HSE06 gives interstitial H near the a-HfO$_{2}$/a-InGa$_{3}$Zn$_{2}$O$_{8}$ interface (0.9 Å inside a-InGa$_{3}$Zn$_{2}$O$_{8}$ from interface 1, O coordination number 1 (q = +1) and 1 (q = -1)) (remark: one site in one model; one charge is only metastable; includes a wider rearrangement of the stack; the H stays a proton, with its electrons on the stack's own atoms; this method missed its lab check) a thermodynamic transition level ε(+1/0) relative to the valence band maximum of amorphous InGa$_{3}$Zn$_{2}$O$_{8}$ of 5.13 eV, a conduction band minimum of amorphous InGa$_{3}$Zn$_{2}$O$_{8}$ minus the (+1/0) charge transition level of -2.27 eV, a thermodynamic transition level ε(+1/0) relative to the valence band maximum of amorphous HfO$_{2}$ of 4.59 eV, a conduction band minimum of amorphous HfO$_{2}$ minus the (+1/0) charge transition level of 0.96 eV, a thermodynamic transition level ε(+1/-1) relative to the valence band maximum of amorphous InGa$_{3}$Zn$_{2}$O$_{8}$ of 3.96 eV and a conduction band minimum of amorphous InGa$_{3}$Zn$_{2}$O$_{8}$ minus the (+1/-1) charge transition level of -1.10 eV.
r²SCAN predicts that V_O defect in the interface region of a-Al$_{2}$O$_{3}$ on a-InGa$_{3}$Zn$_{2}$O$_{8}$ (1.6 Å from interface 2 in a-InGa$_{3}$Zn$_{2}$O$_{8}$, coordinated by 1 Ga and 2 Zn) (remark: one site in one model; one charge is only metastable; the glass itself may hold the carrier; includes a wider rearrangement of the stack; a lower structure may be missing; the same calculation in HSE06 missed its lab check) has a thermodynamic transition level ε(+2/0) relative to the valence band maximum of amorphous InGa$_{3}$Zn$_{2}$O$_{8}$ of 2.59 eV.